{"formula": "free-standing (011) slab of polar orthorhombic (Pca21) HfO2 with 8 cation layers", "case": "polar axis c, with 1 × (O added as a peroxide) on each face per 37 Å² cell", "xc": "r²SCAN on r²SCAN+rVV10 geometries", "remark": "not checked against measurements", "energy of the crystal that it was cut from relative to the bulk monoclinic (P21/c) phase [meV per cation]": 61.7}